First-principles data

HISS predicts that a missing zinc atom (V_Zn) in ZnO (zinc oxide) (net spin 3 μB at charge +1 and 2 μB at charge 0) (remark: such barriers missed their lab check, and real ones can be far lower) has an E_b (Marcus), electron capture, q = +1 of 0.62 eV, a classical hole capture barrier at charge 0 from the configuration coordinate diagram of 0.00 eV and a Marcus-theory energy barrier to hole capture, initial charge 0 of 0.00 eV.
HSE06 gives a missing silicon atom next to fluorine substituting for carbon (V_Si–F_C) in 4H-silicon carbide (P63mc) (on the hexagonal site of Si and the quasi-cubic site of C, net spin 2 μB at charge +1 and 1 μB at charge 0, in a metastable form at charge 0) (remark: the carrier changes its orbital on the way; such barriers missed their lab check, and real ones can be far lower) an E_b (Marcus), electron capture, q = +1 of 0.76 eV, a classical hole capture barrier at charge 0 from the configuration coordinate diagram of 1.66 eV and a Marcus-theory energy barrier to hole capture, initial charge 0 of 1.37 eV.
HISS predicts that substitutional scandium (Sc_Si) in Si (silicon) (net spin 0 μB at charge +1 and 1 μB at charge 0, in a metastable form at charge 0) (remark: it has rearranged away from the named sites; such barriers missed their lab check, and real ones can be far lower) has an E_b (Marcus), electron capture, q = +1 of 1.91 eV, a classical hole capture barrier at charge 0 from the configuration coordinate diagram of 0.58 eV and a Marcus-theory energy barrier to hole capture, initial charge 0 of 0.42 eV.
r²SCAN gives P on O's site in monoclinic HfO2 (P21/c) (on the O site with 3 Hf neighbours at a mean 2.08 Å, net spin 0 μB at charge +1 and 1 μB at charge 0) (remark: it has rearranged away from the named sites; a lower electronic state was found; one charge is never the lowest (negative U); the carrier changes its orbital on the way; such barriers missed their lab check, and real ones can be far lower) an E_b (Marcus), electron capture, q = +1 of 0.00 eV.
HSE06 gives potassium substituting for gallium (K_Ga) in GaN (gallium nitride) (net spin 2 μB at charge 0 and 1 μB at charge -1) (remark: the spin is unsure; the carrier changes its orbital on the way; such barriers missed their lab check, and real ones can be far lower) an E_b (Marcus), electron capture, q = 0 of 0.87 eV and a Marcus-theory energy barrier to hole capture, initial charge -1 of 0.13 eV.
r²SCAN predicts that tungsten substituting for hafnium (W_Hf) in ordered Hf0.5Zr0.5O2 (Pc) (net spin 1 μB at charge -5 and 0 μB at charge -6) (remark: one charge is never the lowest (negative U); the same atoms are lower as another defect; an unsure charge correction; one charge would lose its carrier to a band; the carrier changes its orbital on the way; the host also self-traps holes; from an extrapolated curve; such barriers missed their lab check, and real ones can be far lower) has a Marcus-theory energy barrier to hole capture, initial charge -6 of 2.38 eV.
HISS predicts that Re on Si's site in β-Si3N4 (P63/m) (net spin 0 μB at charge -1 and 1 μB at charge -2, in a metastable form at charge -2) (remark: one charge is never the lowest (negative U); the carrier changes its orbital on the way; such barriers missed their lab check, and real ones can be far lower) has an E_b (Marcus), electron capture, q = -1 of 0.00 eV.
HISS gives cadmium substituting for aluminum (Cd_Al) in α-aluminum oxide (R-3c) (net spin 1 μB at charge 0 and 0 μB at charge -1) (remark: such barriers missed their lab check, and real ones can be far lower) a Marcus-theory energy barrier to hole capture, initial charge -1 of 0.03 eV.
r²SCAN gives an oxygen divacancy (V_O–V_O) in β-gallium(III) oxide (C2/m) (on the O site with 3 Ga neighbours at a mean 1.91 Å and the O site with 3 Ga neighbours at a mean 1.87 Å, net spin 1 μB at charge +3 and 0 μB at charge +2, in a metastable form at charge +3) (remark: one charge is never the lowest (negative U); the pair isn't bound at some charges; one charge would lose its carrier to a band; the host also self-traps holes; from an extrapolated curve; such barriers missed their lab check, and real ones can be far lower) a Marcus-theory energy barrier to hole capture, initial charge +2 of 0.30 eV.
r²SCAN predicts that a potassium interstitial (K_i) in low quartz (silica) (net spin 1 μB at charge 0 and 0 μB at charge -1, in a metastable form at charge -1) (remark: one charge is never the lowest (negative U); from an extrapolated curve; such barriers missed their lab check, and real ones can be far lower) has an E_b (Marcus), electron capture, q = 0 of 0.21 eV.
HSE06 predicts that Ir on Ga's site in InGaZnO4 (P2/m) (with its cations ordered, net spin 0 μB at charge +2 and 1 μB at charge +1) (remark: such barriers missed their lab check, and real ones can be far lower) has an E_b (Marcus), electron capture, q = +2 of 0.04 eV, a classical hole capture barrier at charge +1 from the configuration coordinate diagram of 0.01 eV and a Marcus-theory energy barrier to hole capture, initial charge +1 of 0.00 eV.
r²SCAN gives molybdenum substituting for zirconium (Mo_Zr) in monoclinic zirconium dioxide (net spin 1 μB at charge +1 and 2 μB at charge 0) (remark: the host also self-traps holes; such barriers missed their lab check, and real ones can be far lower) a Marcus-theory energy barrier to hole capture, initial charge 0 of 0.40 eV.
DD-r²SCAN gives substitutional chromium (Cr_Ge) in Ge (germanium) (net spin 3 μB at charge -1 and 4 μB at charge -2) (remark: the carrier changes its orbital on the way; one charge would lose its carrier to a band; this level is far from its measurements; such barriers missed their lab check, and real ones can be far lower) an E_b (Marcus), electron capture, q = -1 of 0.08 eV and a Marcus-theory energy barrier to hole capture, initial charge -2 of 1.37 eV.
HSE06 predicts that interstitial W in zinc-blende SiGe (F-43m) (an ordered alloy, net spin 1 μB at charge +1 and 0 μB at charge 0) (remark: such barriers missed their lab check, and real ones can be far lower) has a Marcus-theory energy barrier to hole capture, initial charge 0 of 0.12 eV.